Within r²SCAN, Ir$_{3}$PtRh$_{4}$ (space group R$\bar{3}$m, #166) is found to have a crystal density of 17.44 g/cm3, a mean NN distance of 2.709 Å, a lattice parameter along the a axis of 5.419 Å, a c-axis lattice parameter of 13.29 Å, a mean Ir–neighbor distance (12 nearest neighbors) of 2.711 Å and a mean Pt–neighbor distance (12 nearest neighbors) of 2.711 Å.

Hf$_{2}$Nb$_{2}$CN$_{3}$ (space group Pmm2, #25) was studied in r²SCAN, where its crystal density equals 10.91 g/cm3, its mean NN distance equals 2.228 Å, its lattice parameter along the a axis equals 3.166 Å, its unit cell dimension b equals 4.490 Å, its c-axis lattice parameter equals 6.391 Å and its mean distance between the niobium site and the 6 closest atoms equals 2.256 Å.

Within r²SCAN, the calcium gold aluminum silicide CaAuAlSi2 (space group I-4m2) is found to have a crystal density of 5.700 g/cm3, a mean NN distance of 2.599 Å, a lattice parameter along the a axis of 4.269 Å, a c-axis lattice parameter of 10.24 Å and a mean distance between the gold site and the 4 closest atoms of 2.550 Å.

Fr$_{2}$Ag$_{5}$AuS$_{4}$ (space group C2/m, #12) was studied in PBEsol, where its crystal density equals 5.886 g/cm3, its mean NN distance equals 2.568 Å, its lattice parameter along the a axis equals 15.95 Å, its unit cell dimension b equals 5.832 Å, its c-axis lattice parameter equals 10.22 Å and its cell angle beta (conventional cell) equals 128.9 °.

Within r²SCAN+rVV10, Pb$_{3}$Sn$_{3}$Se$_{2}$S$_{4}$ (space group P1, #1) is found to have a crystal density of 6.447 g/cm3, a mean NN distance of 2.778 Å, a lattice parameter along the a axis of 7.059 Å, a unit cell dimension b of 7.060 Å, a c-axis lattice parameter of 7.902 Å and a mean Se–neighbor distance (3 nearest neighbors) of 2.877 Å.

Sr$_{3}$PbS$_{4}$ (space group Pm$\bar{3}$m, #221) was studied in PBEsol, where its crystal density equals 4.704 g/cm3, its mean NN distance equals 2.978 Å, its lattice parameter along the a axis equals 5.955 Å, its mean Pb–neighbor distance (6 nearest neighbors) equals 2.978 Å and its mean Sr–neighbor distance (6 nearest neighbors) equals 2.978 Å.

Within rVV10, AuSbS$_{3}$ (space group Cmc2$_{1}$, #36) is found to have a crystal density of 5.501 g/cm3, a mean NN distance of 2.449 Å, a lattice parameter along the a axis of 3.638 Å, a unit cell dimension b of 19.39 Å, a c-axis lattice parameter of 7.103 Å and a mean distance between the gold site and the 5 closest atoms of 2.620 Å.

Within r²SCAN, HfIn (space group P4/nmm, #129) is found to have a crystal density of 10.77 g/cm3, a mean NN distance of 3.108 Å, a lattice parameter along the a axis of 3.143 Å, a c-axis lattice parameter of 9.155 Å and a mean distance between the indium site and the 12 closest atoms of 3.211 Å.

Within PBEsol, TaZnAg (space group P4/nmm, #129) is found to have a crystal density of 12.26 g/cm3, a mean NN distance of 2.757 Å, a lattice parameter along the a axis of 2.807 Å, a c-axis lattice parameter of 12.18 Å and a mean distance between the zinc site and the 12 closest atoms of 2.787 Å.

Sc$_{4}$Au$_{4}$CuAg$_{3}$ (space group I4mm, #107) was studied in r²SCAN, where its crystal density equals 10.43 g/cm3, its mean NN distance equals 2.853 Å, its lattice parameter along the a axis equals 4.967 Å, its c-axis lattice parameter equals 17.48 Å, its mean Ag–neighbor distance (10 nearest neighbors) equals 2.890 Å and its mean Cu–neighbor distance (10 nearest neighbors) equals 2.860 Å.

Within rVV10, BiSb$_{3}$Se$_{6}$ (space group Cm, #8) is found to have a crystal density of 5.930 g/cm3, a mean NN distance of 2.863 Å, a lattice parameter along the a axis of 21.05 Å, a unit cell dimension b of 4.134 Å, a c-axis lattice parameter of 7.174 Å and a cell angle beta (conventional cell) of 109.9 °.

SnIn$_{2}$Se$_{2}$Te$_{2}$ (space group R3m, #160) was studied in rVV10, where its crystal density equals 6.062 g/cm3, its mean NN distance equals 2.893 Å, its lattice parameter along the a axis equals 4.233 Å, its c-axis lattice parameter equals 40.33 Å and its mean first-shell distance at the In site equals 2.903 Å.